According to HSE, the lutetium scandium carbide Lu2Sc2C3 (space group I213) has a computed minimum vertical gap between the valence and conduction bands of 1.15 eV.

At the HSE level, GaZnEuSi5As2 (space group P-3m1) shows a computed minimum vertical gap between the valence and conduction bands of 1.10 eV.

At the HSE level, the lithium indium silicide LiInSi (space group F-43m) shows a computed minimum vertical gap between the valence and conduction bands of 1.20 eV.

At the HSE level, the silver vanadium telluride Ag3VTe4 (space group P-43m) shows a computed minimum vertical gap between the valence and conduction bands of 1.34 eV.